Calculations on enargite-type Cu3PS4 (+1.6% biaxial strain in the (001) plane, other dimensions held) with r2SCAN yield a mean nearest-neighbour distance of 2.171 Å, a minimum first-shell distance around S of 2.093 Å and a longest S–neighbour distance in the first coordination sphere of 2.363 Å.
With rVV10, we obtain for HfS6SnV (R3) (remark: without LO-TO splitting) an ω_max(Γ) of 340 cm⁻¹.
With r2SCAN, we obtain for CsNaO4Os (I-4) (-1.5% biaxial strain in the (100) plane, other dimensions held) a ΔE vs. the undeformed cell of 1.370 meV per atom and a mean in-plane stress σ∥ (positive = tensile) of -0.645 GPa.
With r2SCAN, we obtain for As2BaMg2O8 (R-3) (at 6 GPa) a mean atomic volume of 11.9 Å^3/atom.
With PET-OMAD-S (machine-learned potential), we obtain for Mg2Te5Zn3 (I-4m2) a mean atomic volume of 30.1 Å^3/atom.
Calculations on FeGa2 (Pmmm) with r2SCAN yield a total magnetic moment per atom of 0.00 μB per atom.
Calculations on SnGe4 (R3m) with MS1 yield a computed bandgap of 0.00 eV.
With HSE06, we obtain for LaMo2Si2C (P4/mmm) (+1.6% uniaxial strain along [110]) a mean atomic volume of 16.2 Å^3/atom.